Relaxed structures from a DFT study of these cases:
- tetrakis(dimethylamido)hafnium adsorbed on a full inhibitor layer of pyridine (bound by pyridine → pyridine*; 1.9 per nm²) on a disordered RuO2 layer on Ru(0001), with 3.8 OH per nm² (a model of ruthenium's native oxide)
- the reaction O-H* + Hf(NMe2)4 → O-Hf(NMe2)3* + HNMe2 (Hf(NMe2)4 = tetrakis(dimethylamido)hafnium) at a full inhibitor layer of pyridine (bound by pyridine → pyridine*; 1.9 per nm²) on a disordered RuO2 layer on Ru(0001), with 3.8 OH per nm² (a model of ruthenium's native oxide)
- tetrakis(dimethylamido)hafnium adsorbed on a full inhibitor layer of pyridine (bound by pyridine → pyridine*; 1.9 per nm²), less one molecule per cell, on a disordered RuO2 layer on Ru(0001), with 3.8 OH per nm² (a model of ruthenium's native oxide)
- the reaction O-H* + Hf(NMe2)4 → O-Hf(NMe2)3* + HNMe2 (Hf(NMe2)4 = tetrakis(dimethylamido)hafnium) at a full inhibitor layer of pyridine (bound by pyridine → pyridine*; 1.9 per nm²), less one molecule per cell, on a disordered RuO2 layer on Ru(0001), with 3.8 OH per nm² (a model of ruthenium's native oxide)

They can include metastable forms and reference structures, such as a clean host or a free molecule. Learned potentials proposed many of the starting structures, and made any amorphous part.

A slab (C18H40HfN6O35Ru91, net moment 5 μB), relaxed in r2SCAN+rVV10 with the first 25 atoms held:
191
Lattice="13.485 0 0 -6.7425 11.6784 0 0 0 27.5" pbc="T T F"
Ru 1.348 0.779 6
Ru 4.045 0.779 6
Ru 6.742 0.779 6
Ru 9.439 0.779 6
Ru 12.136 0.779 6
Ru 0 3.114 6
Ru 2.697 3.114 6
Ru 5.394 3.114 6
Ru 8.091 3.114 6
Ru 10.788 3.114 6
Ru -1.349 5.45 6
Ru 1.348 5.45 6
Ru 4.045 5.45 6
Ru 6.742 5.45 6
Ru 9.439 5.45 6
Ru -2.697 7.786 6
Ru 0 7.786 6
Ru 2.697 7.786 6
Ru 5.394 7.786 6
Ru 8.091 7.786 6
Ru -4.046 10.121 6
Ru -1.349 10.121 6
Ru 1.348 10.121 6
Ru 4.045 10.121 6
Ru 6.742 10.121 6
Ru 5.386 1.561 8.029
Ru 1.339 3.896 8.029
Ru 9.425 3.875 8.024
Ru -2.674 6.222 8.025
Ru -0.025 6.242 8.037
Ru 2.723 6.239 8.045
Ru 8.085 6.246 8.033
Ru -4.044 8.548 8.044
Ru -1.35 8.567 8.044
Ru 1.35 8.566 8.034
Ru 6.745 8.56 8.019
Ru -5.374 10.916 8.036
Ru -2.708 10.896 8.038
Ru 0.007 1.539 8.077
Ru 10.783 1.53 8.079
Ru 2.673 1.563 8.073
Ru 8.101 1.55 8.079
Ru -1.357 3.898 8.06
Ru 4.047 3.9 8.051
Ru 6.749 3.87 8.052
Ru 5.397 6.224 8.052
Ru 4.069 8.594 8.072
Ru -0.005 10.898 8.058
Ru 2.716 10.883 8.094
Ru 5.393 10.915 8.064
Ru 9.438 5.416 10.021
Ru 1.339 5.522 10.024
Ru 6.674 0.748 10.108
Ru 4.04 0.869 10.124
Ru 5.386 3.085 10.115
Ru 10.734 3.085 10.061
Ru -0.03 3.178 10.08
Ru 2.623 3.172 10.13
Ru 6.763 5.404 10.072
Ru 4.087 5.468 10.138
Ru -2.7 7.723 10.087
Ru 5.421 7.708 10.143
Ru -0.024 7.8 10.111
Ru 2.767 7.794 10.104
Ru 8.156 7.784 10.132
Ru 1.246 10.03 10.131
Ru -3.975 10.056 10.115
Ru -1.306 10.128 10.133
Ru 6.823 10.247 10.056
Ru 1.317 0.826 10.216
Ru 12.171 0.843 10.212
Ru 9.431 0.853 10.228
Ru 8.111 3.03 10.171
Ru -1.305 5.452 10.225
Ru 4.241 10.065 10.285
O 2.585 10.739 11.393
O -0.704 4.21 11.791
O 9 2.099 11.906
O 9.519 5.003 11.918
O -2.813 9.794 11.86
O 6.508 0.535 12.016
O 4.02 1.32 12.011
O 6.718 5.061 12.041
O 1.155 5.998 11.986
O 2.272 3.427 12.071
O 5.619 7.472 12.076
O 2.96 7.932 12.098
O 1.336 1.035 12.235
O 11.979 1.205 12.163
O 8.428 7.628 12.155
Ru 6.824 8.97 12.247
O 5.086 10.016 12.241
O 4.112 5.299 12.329
Ru 6.521 11.438 12.349
Ru 4.154 3.261 12.382
Ru -3.9 11.512 12.359
Ru 7.029 2.336 12.63
Ru -3.038 7.931 12.642
Ru 1.631 9.313 12.625
Ru -2.185 5.394 12.743
Ru -0.33 7.391 12.66
Ru -0.879 10.356 12.747
O -5.411 10.304 12.905
Ru 0.846 4.426 13.133
Ru 8.168 5.768 13.123
Ru 2.617 6.381 13.222
Ru 5.717 6.062 13.386
O 5.459 2.771 13.602
O -1.466 8.618 13.588
O 8.038 3.84 13.698
O -0.538 5.739 13.801
O -3.476 6.417 13.823
O 1.233 7.782 13.784
O 0.71 10.504 13.753
O 0.163 2.888 13.906
O 10.988 3.795 13.857
O -2.454 11.235 13.88
H 7.864 0.44 14.04
Ru 9.474 2.516 14.023
H 4.59 0.455 14.092
Ru 11.946 2.049 14.089
O 7.775 1.405 14.255
O 7.209 6.858 14.341
O 12.941 0.243 14.385
O 2.409 4.707 14.398
H 4.255 7.94 14.417
O 10.416 0.922 14.456
O 4.206 6.976 14.498
H 5.467 11.332 14.62
H 5.683 3.988 14.932
H 6.198 9.101 14.964
O 5.588 4.934 15.132
H 2.456 4.755 15.398
H 4.086 2.944 15.547
H -1.06 4.532 15.645
H 9.567 5.005 15.62
H 4.65 9.219 15.875
N 9.292 2.985 15.978
H 1.596 6.541 16.04
C 5.731 9.066 15.976
N -1.329 2.523 16.063
H 2.494 2.578 16.21
H 8.087 8.007 16.202
H 1.437 8.272 16.322
C 3.479 3.012 16.446
C -1.072 3.79 16.434
C 9.348 4.264 16.381
H 8.933 1.014 16.46
H 6.146 9.94 16.506
H 11.945 0.553 16.628
Hf 4.701 6.108 16.66
N 6.034 7.841 16.653
C 1.751 7.324 16.782
C 8.994 2.016 16.863
N 3.36 4.388 16.912
C 12.153 1.551 16.987
C 7.42 7.849 17.06
H 3.926 2.366 17.219
N 3.119 7.373 17.242
H 7.674 6.897 17.521
H 1.058 7.135 17.622
C 9.187 4.602 17.713
H 1.505 4.037 17.848
C -0.86 4.12 17.76
H 7.621 8.659 17.781
H 2.93 9.394 17.823
H -0.677 5.155 18.016
H 9.285 5.638 18.006
C 2.516 4.379 18.092
C 8.817 2.294 18.203
H 5.477 3.524 18.169
C 3.259 8.42 18.226
C 12.385 1.814 18.325
H 2.453 5.372 18.539
N 5.585 5.601 18.493
H 4.295 8.524 18.546
C 8.944 3.605 18.644
C -0.874 3.123 18.725
H 8.599 1.484 18.886
H 2.9 3.68 18.851
H 12.373 0.997 19.033
C 5.635 4.241 18.974
H 2.636 8.225 19.115
H 6.008 7.528 19.21
H 6.61 4.022 19.431
C 5.989 6.495 19.551
H 8.851 3.845 19.695
H -0.696 3.36 19.767
H 4.881 4.052 19.756
H 6.995 6.244 19.929
H 5.307 6.431 20.415

A slab (C18H40HfN6O35Ru91, net moment 4.3 μB), relaxed in r2SCAN+rVV10 with the first 25 atoms held:
191
Lattice="13.485 0 0 -6.7425 11.6784 0 0 0 27.5" pbc="T T F"
Ru 1.348 0.779 6
Ru 4.045 0.779 6
Ru 6.742 0.779 6
Ru 9.439 0.779 6
Ru 12.136 0.779 6
Ru 0 3.114 6
Ru 2.697 3.114 6
Ru 5.394 3.114 6
Ru 8.091 3.114 6
Ru 10.788 3.114 6
Ru -1.349 5.45 6
Ru 1.348 5.45 6
Ru 4.045 5.45 6
Ru 6.742 5.45 6
Ru 9.439 5.45 6
Ru -2.697 7.786 6
Ru 0 7.786 6
Ru 2.697 7.786 6
Ru 5.394 7.786 6
Ru 8.091 7.786 6
Ru -4.046 10.121 6
Ru -1.349 10.121 6
Ru 1.348 10.121 6
Ru 4.045 10.121 6
Ru 6.742 10.121 6
Ru 5.386 1.563 8.03
Ru 1.339 3.895 8.027
Ru 9.426 3.875 8.024
Ru -2.676 6.223 8.024
Ru -0.025 6.244 8.037
Ru 2.723 6.239 8.043
Ru 8.084 6.246 8.034
Ru -4.044 8.549 8.047
Ru -1.353 8.565 8.042
Ru 1.352 8.565 8.039
Ru 6.745 8.559 8.022
Ru -5.374 10.916 8.035
Ru -2.71 10.897 8.035
Ru 0.006 1.542 8.079
Ru 10.785 1.531 8.077
Ru 2.672 1.564 8.071
Ru 8.102 1.552 8.081
Ru -1.351 3.898 8.059
Ru 4.046 3.901 8.052
Ru 6.751 3.87 8.055
Ru 5.395 6.224 8.055
Ru 4.07 8.592 8.077
Ru -0.005 10.9 8.052
Ru 2.718 10.884 8.094
Ru 5.393 10.914 8.066
Ru 9.432 5.415 10.022
Ru 1.338 5.519 10.021
Ru 6.673 0.747 10.107
Ru 4.04 0.864 10.113
Ru 5.382 3.088 10.111
Ru 10.739 3.083 10.06
Ru -0.019 3.175 10.088
Ru 2.62 3.171 10.131
Ru 6.76 5.404 10.074
Ru 4.081 5.463 10.14
Ru -2.705 7.72 10.092
Ru -0.026 7.804 10.104
Ru 2.767 7.796 10.115
Ru 8.155 7.782 10.135
Ru 1.246 10.036 10.121
Ru -3.968 10.057 10.119
Ru -1.304 10.133 10.119
Ru 6.824 10.247 10.058
Ru 1.318 0.824 10.207
Ru 12.17 0.842 10.215
Ru 9.436 0.852 10.229
Ru 8.12 3.036 10.171
Ru -1.307 5.469 10.222
Ru 5.414 7.704 10.156
Ru 4.241 10.064 10.285
O 2.582 10.732 11.391
O -0.787 4.195 11.75
O 8.987 2.083 11.913
O 9.492 5.003 11.921
O -2.845 9.786 11.874
O 6.506 0.508 12.012
O 4.019 1.304 11.999
O 6.704 5.072 12.044
O 1.128 5.978 11.974
O 2.289 3.417 12.098
O 5.602 7.471 12.093
O 2.987 7.942 12.118
O 1.328 1.023 12.23
O 11.959 1.19 12.169
O 8.404 7.616 12.166
Ru 6.811 8.967 12.242
O 5.077 10.012 12.241
Ru 4.165 3.24 12.375
O 4.094 5.29 12.363
Ru 6.507 11.431 12.356
Ru -3.908 11.507 12.374
Ru 7.027 2.306 12.62
Ru -0.363 7.38 12.646
Ru 1.624 9.288 12.602
Ru -2.212 5.383 12.743
Ru -3.064 7.924 12.65
Ru -0.888 10.326 12.732
O -5.427 10.293 12.914
Ru 0.85 4.425 13.147
Ru 8.149 5.763 13.138
Ru 2.581 6.352 13.246
Ru 5.703 6.052 13.404
O 5.443 2.71 13.612
O -1.484 8.602 13.589
O 8.018 3.823 13.694
O 0.703 10.473 13.738
O -0.559 5.721 13.787
O -3.496 6.409 13.834
O 1.207 7.759 13.771
O 0.141 2.877 13.866
O 10.962 3.785 13.855
O -2.441 11.244 13.878
H 7.855 0.421 14.049
H 4.627 0.467 14.039
Ru 9.455 2.503 14.03
Ru 11.928 2.041 14.094
O 7.758 1.384 14.269
O 12.936 0.243 14.398
O 7.187 6.837 14.374
O 10.405 0.913 14.469
O 2.178 4.919 14.477
H 4.237 7.855 14.529
O 4.163 6.89 14.56
H 5.472 11.327 14.649
H 5.68 3.902 14.774
O 5.609 4.832 15.069
H 3.282 3.802 15.529
H 5.788 9.215 15.539
H -1.067 4.552 15.603
H 9.583 4.989 15.629
H 3.568 1.522 15.801
H 2.241 7.708 15.766
H 5.182 2.246 15.973
N 9.29 2.972 15.985
N -1.321 2.548 16.06
C 4.183 2.201 16.404
C -1.055 3.821 16.403
C 9.369 4.249 16.39
H 7.811 8.033 16.371
H 4.247 8.895 16.402
H 8.925 1.003 16.467
N 3.564 3.537 16.48
H 0.972 6.788 16.54
C 5.337 8.869 16.492
H 11.982 0.587 16.668
Hf 4.694 5.793 16.708
C 1.899 7.354 16.733
H 1.688 2.6 16.84
N 5.808 7.558 16.849
C 8.999 2.002 16.871
C 12.197 1.592 17.002
H 1.749 4.362 17.079
C 2.296 3.435 17.212
C 7.212 7.603 17.185
H 5.62 9.622 17.248
H 1.622 8.235 17.333
H 4.251 1.78 17.408
N 2.899 6.562 17.41
H 7.576 6.594 17.373
C -0.789 4.175 17.713
C 9.233 4.584 17.727
H -0.599 5.215 17.943
H 9.35 5.617 18.022
H 5.808 3.086 18.071
H 7.387 8.21 18.09
C 8.839 2.28 18.214
C -0.998 1.878 18.323
H 2.492 3.282 18.276
N 5.481 5.124 18.488
C -0.753 3.194 18.693
C 8.982 3.588 18.657
H 1.465 5.896 18.817
C 2.476 6.335 18.777
H 8.618 1.471 18.898
C 5.641 3.752 18.915
H 12.506 1.073 19.046
H 3.149 5.656 19.299
H 5.521 7.05 19.327
H 2.427 7.279 19.345
H 4.766 3.384 19.48
H 6.506 3.648 19.583
C 5.729 6.016 19.603
H -0.53 3.448 19.722
H 8.891 3.829 19.709
H 6.775 5.953 19.945
H 5.098 5.762 20.471

A slab (C18H40HfN6O35Ru91, net moment 5.4 μB), relaxed in r2SCAN+rVV10 with the first 25 atoms held:
191
Lattice="13.485 0 0 -6.7425 11.6784 0 0 0 27.5" pbc="T T F"
Ru 1.348 0.779 6
Ru 4.045 0.779 6
Ru 6.742 0.779 6
Ru 9.439 0.779 6
Ru 12.136 0.779 6
Ru 0 3.114 6
Ru 2.697 3.114 6
Ru 5.394 3.114 6
Ru 8.091 3.114 6
Ru 10.788 3.114 6
Ru -1.349 5.45 6
Ru 1.348 5.45 6
Ru 4.045 5.45 6
Ru 6.742 5.45 6
Ru 9.439 5.45 6
Ru -2.697 7.786 6
Ru 0 7.786 6
Ru 2.697 7.786 6
Ru 5.394 7.786 6
Ru 8.091 7.786 6
Ru -4.046 10.121 6
Ru -1.349 10.121 6
Ru 1.348 10.121 6
Ru 4.045 10.121 6
Ru 6.742 10.121 6
Ru 5.388 1.563 8.028
Ru 1.34 3.896 8.029
Ru 9.425 3.878 8.025
Ru -2.674 6.221 8.029
Ru -0.026 6.24 8.037
Ru 2.722 6.237 8.04
Ru 8.086 6.247 8.038
Ru -4.044 8.545 8.048
Ru -1.354 8.564 8.041
Ru 1.348 8.564 8.035
Ru 6.746 8.558 8.022
Ru -5.372 10.918 8.034
Ru -2.709 10.895 8.033
Ru 0.009 1.537 8.082
Ru 10.784 1.532 8.08
Ru 2.667 1.564 8.071
Ru 8.102 1.554 8.079
Ru -1.356 3.898 8.062
Ru 4.045 3.899 8.051
Ru 6.752 3.871 8.055
Ru 5.397 6.225 8.053
Ru 4.071 8.596 8.072
Ru -0.003 10.9 8.051
Ru 2.718 10.884 8.094
Ru 5.393 10.917 8.064
Ru 9.435 5.413 10.029
Ru 1.338 5.521 10.02
Ru 6.674 0.747 10.105
Ru 4.041 0.864 10.103
Ru 5.388 3.087 10.109
Ru 10.734 3.086 10.062
Ru -0.027 3.179 10.085
Ru 2.619 3.171 10.137
Ru 6.758 5.405 10.076
Ru 4.082 5.468 10.133
Ru -2.701 7.721 10.092
Ru 5.419 7.713 10.147
Ru -0.029 7.803 10.106
Ru 2.765 7.797 10.094
Ru 8.153 7.786 10.142
Ru 1.248 10.033 10.122
Ru -3.959 10.051 10.119
Ru -1.301 10.131 10.115
Ru 6.823 10.242 10.052
Ru 1.313 0.831 10.244
Ru 9.434 0.854 10.228
Ru 12.166 0.851 10.211
Ru 8.114 3.037 10.174
Ru -1.304 5.444 10.236
Ru 4.241 10.072 10.282
O 2.583 10.739 11.394
O -0.674 4.196 11.813
O 9.004 2.086 11.913
O 9.491 5.002 11.93
O -2.835 9.784 11.874
O 6.514 0.493 12.008
O 4.016 1.306 11.981
O 6.692 5.08 12.044
O 1.129 6.005 11.977
O 2.287 3.448 12.1
O 5.625 7.487 12.088
O 2.965 7.955 12.087
O 12.002 1.235 12.165
O 8.4 7.617 12.183
Ru 6.824 8.985 12.245
O 5.097 10.04 12.245
O 1.344 1.066 12.256
O 4.093 5.307 12.33
Ru 6.535 11.459 12.342
Ru 4.167 3.247 12.362
Ru -3.906 11.505 12.354
Ru 7.036 2.288 12.615
Ru 1.624 9.324 12.614
Ru -2.194 5.38 12.746
Ru -0.353 7.406 12.665
Ru -3.062 7.922 12.651
Ru -0.888 10.325 12.739
O -5.41 10.308 12.914
Ru 8.136 5.755 13.142
Ru 0.867 4.468 13.168
Ru 2.59 6.4 13.208
Ru 5.671 6.064 13.405
O 5.437 2.64 13.585
O -1.493 8.609 13.607
O 8.004 3.819 13.694
O -0.555 5.754 13.804
O -3.489 6.399 13.824
O 1.236 7.789 13.783
O 0.693 10.487 13.761
O 10.986 3.795 13.882
O -2.415 11.261 13.865
H 4.659 0.488 13.993
Ru 9.467 2.522 14.037
O 0.17 2.943 13.996
H 7.872 0.432 14.076
Ru 11.949 2.049 14.11
O 7.775 1.396 14.281
H 2.759 2.179 14.348
O 12.938 0.228 14.387
O 10.415 0.921 14.449
O 7.145 6.791 14.417
O 2.339 4.938 14.541
O 4.132 6.965 14.464
H 4.191 7.93 14.467
H 5.45 11.321 14.582
H 5.619 3.887 14.698
O 5.301 4.779 14.944
H 1.701 1.121 15.28
C 2.567 1.787 15.347
H 9.588 5.052 15.521
H 3.425 1.215 15.695
H 0.751 6.421 15.682
H -0.967 4.421 15.828
N 9.301 3.051 15.976
H 1.445 3.329 15.951
N -1.377 2.412 16.106
H 5.007 2.434 16.142
N 2.315 2.906 16.275
C 9.344 4.353 16.311
Hf 3.59 5.011 16.269
H 11.727 0.435 16.542
H 8.951 1.11 16.563
C -1.062 3.635 16.571
C 0.924 6.685 16.721
H 4.965 8.722 16.679
H 6.797 7.262 16.767
H 1.126 7.769 16.759
C 9.001 2.133 16.91
C 11.984 1.392 16.972
H 6.436 2.903 17.042
H 3.311 8.122 16.99
C 5.358 2.714 17.137
H 6.555 5.545 17.127
N 4.815 6.676 17.104
N 1.996 5.899 17.3
H -0.022 6.544 17.27
C 4.357 8.023 17.279
C 6.218 6.549 17.371
H 1.298 1.625 17.626
C 2.093 2.378 17.625
C 9.119 4.77 17.61
N 4.664 3.874 17.651
H 5.242 1.829 17.787
H 9.168 5.828 17.833
C -0.9 3.869 17.925
H 3.012 1.918 17.983
C 8.782 2.488 18.227
C 12.143 1.561 18.334
H 1.829 3.192 18.299
H -0.658 4.869 18.256
H 4.463 8.353 18.326
H 6.442 6.758 18.433
C 8.847 3.827 18.59
C 2.05 6.14 18.725
C -1.048 2.824 18.826
H 12.027 0.708 18.989
H 8.551 1.716 18.95
C 5.061 4.123 19.01
H 2.259 7.196 18.97
H 6.158 4.142 19.116
H 2.812 5.528 19.208
H 1.086 5.902 19.206
H 4.693 5.086 19.366
H 8.676 4.129 19.616
H 4.693 3.339 19.696
H -0.923 2.991 19.889

A slab (C16H33HfN5O35Ru91, net moment 4.4 μB), relaxed in r2SCAN+rVV10 with the first 25 atoms held:
181
Lattice="13.485 0 0 -6.7425 11.6784 0 0 0 27.5" pbc="T T F"
Ru 1.348 0.779 6
Ru 4.045 0.779 6
Ru 6.742 0.779 6
Ru 9.439 0.779 6
Ru 12.136 0.779 6
Ru 0 3.114 6
Ru 2.697 3.114 6
Ru 5.394 3.114 6
Ru 8.091 3.114 6
Ru 10.788 3.114 6
Ru -1.349 5.45 6
Ru 1.348 5.45 6
Ru 4.045 5.45 6
Ru 6.742 5.45 6
Ru 9.439 5.45 6
Ru -2.697 7.786 6
Ru 0 7.786 6
Ru 2.697 7.786 6
Ru 5.394 7.786 6
Ru 8.091 7.786 6
Ru -4.046 10.121 6
Ru -1.349 10.121 6
Ru 1.348 10.121 6
Ru 4.045 10.121 6
Ru 6.742 10.121 6
Ru 5.388 1.564 8.029
Ru 1.34 3.896 8.028
Ru 9.426 3.877 8.024
Ru -2.675 6.222 8.028
Ru -0.026 6.242 8.036
Ru 2.724 6.237 8.041
Ru 8.085 6.248 8.039
Ru -1.355 8.564 8.041
Ru 1.348 8.564 8.033
Ru 6.745 8.558 8.023
Ru -5.372 10.916 8.035
Ru -2.709 10.895 8.034
Ru 0.007 1.539 8.077
Ru 10.784 1.531 8.078
Ru 2.669 1.566 8.069
Ru 8.102 1.554 8.08
Ru -1.355 3.898 8.061
Ru 4.045 3.9 8.052
Ru 6.752 3.871 8.056
Ru 5.397 6.224 8.055
Ru -4.045 8.546 8.052
Ru 4.073 8.594 8.073
Ru -0.003 10.901 8.051
Ru 2.718 10.885 8.091
Ru 5.394 10.916 8.066
Ru 9.433 5.413 10.029
Ru 1.339 5.522 10.019
Ru 6.674 0.747 10.106
Ru 4.039 0.862 10.1
Ru 5.384 3.088 10.112
Ru 10.735 3.084 10.061
Ru -0.026 3.176 10.082
Ru 2.621 3.171 10.138
Ru 6.758 5.403 10.079
Ru 4.082 5.466 10.139
Ru -2.702 7.72 10.097
Ru -0.029 7.805 10.103
Ru 2.763 7.798 10.095
Ru 8.15 7.785 10.148
Ru 1.25 10.034 10.118
Ru -3.956 10.052 10.124
Ru -1.3 10.134 10.113
Ru 6.826 10.239 10.056
Ru 1.316 0.829 10.214
Ru 12.169 0.848 10.211
Ru 9.434 0.855 10.226
Ru 8.116 3.038 10.173
Ru -1.302 5.449 10.228
Ru 5.415 7.708 10.157
Ru 4.241 10.069 10.282
O 2.581 10.743 11.391
O -0.688 4.203 11.789
O 9.009 2.084 11.912
O 9.482 5.001 11.928
O -2.865 9.786 11.889
O 6.508 0.492 12.008
O 4.01 1.294 11.981
O 1.124 6.009 11.972
O 2.287 3.434 12.101
O 6.695 5.061 12.05
O 5.615 7.471 12.102
O 2.959 7.961 12.087
O 1.328 1.038 12.234
O 11.974 1.213 12.164
O 8.385 7.609 12.194
Ru 6.808 8.976 12.247
O 5.078 10.022 12.242
O 4.088 5.299 12.348
Ru 6.51 11.442 12.348
Ru 4.161 3.229 12.372
Ru -3.917 11.507 12.377
Ru 7.041 2.28 12.618
Ru 1.611 9.328 12.606
Ru -2.202 5.378 12.736
Ru -0.368 7.404 12.654
Ru -3.077 7.921 12.656
Ru -0.907 10.329 12.742
O -5.431 10.299 12.915
Ru 0.858 4.462 13.156
Ru 8.134 5.741 13.157
Ru 2.578 6.411 13.206
Ru 5.679 6.037 13.413
O 5.438 2.612 13.582
O -1.504 8.606 13.604
O 8.017 3.807 13.7
O -0.56 5.744 13.79
O -3.493 6.389 13.825
O 1.219 7.795 13.769
O 0.679 10.487 13.755
O 0.178 2.902 13.899
O 11 3.793 13.862
O -2.455 11.253 13.881
Ru 9.488 2.515 14.033
H 7.884 0.423 14.066
H 4.606 0.476 14.057
Ru 11.96 2.05 14.094
O 7.795 1.388 14.271
O 12.972 0.254 14.383
O 7.142 6.753 14.446
O 10.434 0.925 14.469
O 4.127 6.928 14.527
O 2.265 4.94 14.552
H 4.201 7.884 14.637
H 5.54 3.816 14.685
H 5.525 11.334 14.669
O 5.3 4.734 14.925
H 2.722 2.515 15.19
H 9.943 4.985 15.593
H -0.49 4.326 15.743
H 0.614 6.45 15.665
N 9.365 3.036 15.982
H 3.822 1.487 16.145
N -1.243 2.432 16.091
Hf 3.592 5.269 16.143
C 3.014 2.233 16.206
C 9.606 4.302 16.363
H 8.718 1.15 16.497
C -0.593 3.543 16.482
H 11.511 0.578 16.605
H 0.804 7.952 16.57
H 2.147 1.732 16.664
C 0.805 6.853 16.654
C 8.917 2.141 16.88
H 7.025 5.975 16.929
H 5.839 8.098 16.869
C 12.058 1.435 16.973
N 3.421 3.392 16.975
N 2.052 6.366 17.199
H -0.047 6.598 17.307
H 4.118 8.151 17.322
N 4.972 6.238 17.366
H 6.185 4.522 17.476
C 5.074 7.666 17.539
C 6.247 5.605 17.615
C 9.443 4.699 17.678
C -0.069 3.666 17.757
H 9.65 5.728 17.942
H 0.499 4.553 18.001
C 8.727 2.482 18.205
C 12.533 1.506 18.268
C 3.757 3.042 18.333
H 4.577 2.308 18.372
C 9.002 3.78 18.618
H 6.591 5.789 18.648
C 2.165 6.763 18.583
H 5.363 7.942 18.567
C -0.243 2.632 18.666
H 2.07 7.855 18.7
H 2.898 2.583 18.848
H 12.361 0.675 18.939
H 8.367 1.732 18.896
H 4.063 3.927 18.895
H 3.119 6.448 19.003
H 1.35 6.327 19.188
H 0.17 2.7 19.665
H 8.861 4.071 19.651
